DFT results

gaseous MoCpMe(CO)⁻, doublet, anion of: carbonyl(cyclopentadienyl)(methyl)molybdenum | B2GP-PLYP-D3(BJ)//ωB97X-D3(BJ) | electronic energy difference E(quartet) − E(doublet): 0.64 eV
gaseous Rh(Me-amd)⁺, doublet, cation of: (N,N'-dimethylacetamidinato)rhodium | r2SCAN-D4//ωB97X-D3(BJ) | electronic energy difference E(quartet) − E(doublet): 0.41 eV
gaseous LaCp⁻, doublet, anion of: (cyclopentadienyl)lanthanum | r2SCAN-D4//ωB97X-D3(BJ) | electronic energy difference E(quartet) − E(doublet): 0.30 eV
gaseous FeCpCl(CO)2⁻, doublet, anion of: dicarbonylchloro(cyclopentadienyl)iron | ωB97M-V//ωB97X-D3(BJ) | electronic energy difference E(quartet) − E(doublet): 0.22 eV
gaseous Mo(allyl)(CO)2, name: (allyl)dicarbonylmolybdenum | r2SCAN-D4//ωB97X-D3(BJ) (remark: a ground state's spin is unsure) | electronic energy difference E(quartet) − E(doublet): 0.22 eV
gaseous IrHF3, name: trifluorohydridoiridium | ωB97M-V//ωB97X-D3(BJ) | electronic energy difference E(quartet) − E(doublet): 0.23 eV
gaseous ReOCl⁻, doublet, anion of: chlorooxorhenium | B2GP-PLYP-D3(BJ)//ωB97X-D3(BJ) | electronic energy difference E(quartet) − E(doublet): 0.44 eV
gaseous RuO(OH)2⁻, doublet, anion of: dihydroxooxoruthenium | PBE0-D3(BJ)//ωB97X-D3(BJ) | electronic energy difference E(quartet) − E(doublet): 0.53 eV
gaseous WSF2⁻, doublet, anion of: difluorosulfidotungsten | r2SCAN-D4//ωB97X-D3(BJ) | electronic energy difference E(quartet) − E(doublet): 0.24 eV
gaseous OsOCl, name: chlorooxoosmium | B2GP-PLYP-D3(BJ)//ωB97X-D3(BJ) | electronic energy difference E(quartet) − E(doublet): 0.46 eV
gaseous IrClBr3, name: tribromochloroiridium | B2GP-PLYP-D3(BJ)//ωB97X-D3(BJ) (remark: a ground state's spin is unsure) | electronic energy difference E(quartet) − E(doublet): 0.10 eV
gaseous OsBr4⁺, doublet, cation of: osmium tetrabromide | r2SCAN-D4//ωB97X-D3(BJ) | electronic energy difference E(quartet) − E(doublet): 0.15 eV
gaseous ZrHCl⁻, doublet, anion of: chlorohydridozirconium | PBE0-D3(BJ)//ωB97X-D3(BJ) | electronic energy difference E(quartet) − E(doublet): 0.01 eV
gaseous TiMeCl⁻, doublet, anion of: chloro(methyl)titanium | r2SCAN-D4//ωB97X-D3(BJ) (remark: a ground state's spin is unsure) | electronic energy difference E(quartet) − E(doublet): -0.11 eV
gaseous Ru(C6H6)⁺, doublet, cation of: (benzene)ruthenium | r2SCAN-D4//ωB97X-D3(BJ) | electronic energy difference E(quartet) − E(doublet): 0.47 eV
gaseous RhOF⁺, doublet, cation of: fluorooxorhodium | B2GP-PLYP-D3(BJ)//ωB97X-D3(BJ) (remark: spin-contaminated) | electronic energy difference E(quartet) − E(doublet): 0.61 eV
gaseous Ir(OH)2, name: dihydroxoiridium | r2SCAN-D4//ωB97X-D3(BJ) (remark: a ground state's spin is unsure) | electronic energy difference E(quartet) − E(doublet): 0.08 eV
gaseous IrF(NH2), name: amidofluoroiridium | ωB97M-V//ωB97X-D3(BJ) (remark: a ground state's spin is unsure) | electronic energy difference E(quartet) − E(doublet): 0.10 eV
gaseous PtO⁻, doublet, anion of: platinum monoxide | ωB97M-V//ωB97X-D3(BJ) | electronic energy difference E(quartet) − E(doublet): 0.32 eV
gaseous Fe(dmbd)(CO)2⁺, doublet, cation of: dicarbonyl(2,3-dimethylbutadiene)iron | ωB97M-V//ωB97X-D3(BJ) (remark: a ground state's spin is unsure) | electronic energy difference E(quartet) − E(doublet): 0.09 eV
gaseous MnH(CO)3⁻, doublet, anion of: tricarbonylhydridomanganese | B2GP-PLYP-D3(BJ)//ωB97X-D3(BJ) | electronic energy difference E(quartet) − E(doublet): 0.80 eV
gaseous MoOClI⁻, doublet, anion of: chloroiodooxomolybdenum | B2GP-PLYP-D3(BJ)//ωB97X-D3(BJ) | electronic energy difference E(quartet) − E(doublet): 0.30 eV
gaseous Ru(EtCp), name: (ethylcyclopentadienyl)ruthenium | r2SCAN-D4//ωB97X-D3(BJ) | electronic energy difference E(quartet) − E(doublet): 0.35 eV
gaseous ZrMeCl⁻, doublet, anion of: chloro(methyl)zirconium | B2GP-PLYP-D3(BJ)//ωB97X-D3(BJ) (remark: spin-contaminated) | electronic energy difference E(quartet) − E(doublet): 0.35 eV
gaseous Ru(OAc)2⁻, doublet, anion of: bis(acetato)ruthenium | ωB97M-V//ωB97X-D3(BJ) | electronic energy difference E(quartet) − E(doublet): 0.15 eV
gaseous Hf(EtCp)(NMe2)⁻, doublet, anion of: (dimethylamido)(ethylcyclopentadienyl)hafnium | ωB97M-V//ωB97X-D3(BJ) | electronic energy difference E(quartet) − E(doublet): 0.60 eV
gaseous Ru(CO)⁻, doublet, anion of: carbonylruthenium | B2GP-PLYP-D3(BJ)//ωB97X-D3(BJ) (remark: spin-contaminated) | electronic energy difference E(quartet) − E(doublet): 0.48 eV
gaseous OsOF2⁻, doublet, anion of: difluorooxoosmium | B2GP-PLYP-D3(BJ)//ωB97X-D3(BJ) | electronic energy difference E(quartet) − E(doublet): 0.43 eV
gaseous FeCp(SiH3)(CO)⁻, doublet, anion of: carbonyl(cyclopentadienyl)(silyl)iron | PBE0-D3(BJ)//ωB97X-D3(BJ) | electronic energy difference E(quartet) − E(doublet): 0.41 eV
gaseous Mo(cod)(CO)2⁻, doublet, anion of: dicarbonyl(1,5-cyclooctadiene)molybdenum | ωB97M-V//ωB97X-D3(BJ) | electronic energy difference E(quartet) − E(doublet): 0.36 eV
gaseous FeCl(CO)3, name: tricarbonylchloroiron | r2SCAN-D4//ωB97X-D3(BJ) (remark: a ground state's spin is unsure) | electronic energy difference E(quartet) − E(doublet): 0.27 eV
gaseous MoCp2Cl2⁻, doublet, in loosely held pieces, anion of: dichlorobis(cyclopentadienyl)molybdenum | PBE0-D3(BJ)//ωB97X-D3(BJ) | electronic energy difference E(quartet) − E(doublet): 0.26 eV